First-principles data

| Formula | System | Theory | Remark | 0 K thermochemical threshold energy [eV] |
|---|---|---|---|---|
| gas-phase dissociative ionization e⁻ + SiMe3(dmp) → SiMe2(dmp)⁺ + CH3 + 2 e⁻ | dmp: 3-dimethylaminopropyl | B2GP-PLYP-D3(BJ)//ωB97X-D3(BJ) | not checked against measurements | 7.38 |
| reaction GeCl(NH₂)₃(g) + e⁻ → GeCl(NH₂)₂⁺(g) + NH₂(g) + 2e⁻ | - | B2GP-PLYP-D3(BJ)//ωB97X-D3(BJ) | not checked against measurements | 10.48 |